First-principles data

* trigonal Cd2S3Zn (space group P3m1), In_Zn (site 1 of 2), 1 in every 6 substituted: MACE-MPA-0 (machine-learned potential) substitution energy E_sub 0.60 eV
* Sb6S2Se3Te4 (space group P1), As substituting for Te (site 4 of 4), 1 in 8: PET-OMAD-S+D3(BJ) (machine-learned potential) substitution energy E_sub 0.32 eV
* Ga2AsSb (space group R3m), Sn substituting for Sb (site 2 of 2), 1 in 8: PET-OMat-S (machine-learned potential) substitution energy E_sub 0.56 eV
* monoclinic Se4SnTa (space group P2/m), Bi_Sn, 1 in every 4 substituted: optB88-vdW (remark: doubtful: it includes the strain energy of another functional's geometry) substitution energy E_sub 0.25 eV
* monoclinic ordered Ge0.25Si0.75 (space group Cm), Sb_Si (site 6 of 9), 1 in every 18 substituted: PET-MAD-S 1.6 (machine-learned potential) substitution energy E_sub 0.76 eV
* LiGaS2 (space group I-42d), As substituting for S, 1 in 16: PBE+D3(BJ) (remark: doubtful: it includes the strain energy of another functional's geometry) substitution energy E_sub 2.71 eV
* trigonal ordered ZnS0.5Se0.5 (space group P3m1), In_Zn (next to 1 S and 3 Se), 1 in every 18 substituted: r²SCAN (remark: doubtful) substitution energy E_sub 1.91 eV
* cubic AlCs3F6 (space group Fm-3m), H_F, 1 in every 24 substituted: r2SCAN+D3(BJ) substitution energy E_sub 5.24 eV